When InN7Sc6 (Immm) (P = 12 GPa) is calculated with MACE-MPA-0 (machine-learned potential), the volume per atom is 11.1 Å³/atom.
When Na2CoMnF7 (Imma) is calculated with PBE+U, the volume per atom is 13.4 Å³/atom.
When AlInO3 (R3c) (uniaxial [1-100] strain of +0.75%) is calculated with PET-OMAD-S (machine-learned potential), the volume per atom is 10.2 Å³/atom.
When AuInTe2 (P3m1) is calculated with DFT-PBEsol, the volume per atom is 32.7 Å³/atom.